Computed values

tetragonal polymorph of ZrO2 (P42/nmc) with 9.38% of its cation sites taken by Ga and 9.38% by V, σ = 0, single SQS configuration, Zr26Ga3V3O64 | r²SCAN+rVV10 (remark: the tetragonal cell is distorted, and is tetragonal only on average) | CN_eff(Ga) 4.0 | average bond length of Ga 1.880 Å | CN_eff(Zr) 6.3 | average bond length of Zr 2.130 Å | CN_eff(V) 4.5 | average bond length of V 1.795 Å
sphalerite-type GaN with Ca and Nb occupying 25% and 12.5% of the cation sublattice, respectively, σ = 0, single SQS configuration, Ga30Ca12Nb6N48 | r²SCAN+rVV10 | CN_eff(Ga) 3.8 | average bond length of Ga 1.959 Å | CN_eff(Nb) 3.8 | average bond length of Nb 1.947 Å | CN_eff(Ca) 3.9 | average bond length of Ca 2.296 Å